Simulation summary

Within DFT (r2SCAN), F3PdTl [Pm-3m] is found to have a mean atomic volume of 16.3 Å³/atom.